Q: What does DFT-PBEsol give for As2 Mg1 Sn1 (R3m) (under uniaxial strain of -1.5% in the [0001] direction)?
A: The volume per atom is 27.3 Å³/atom.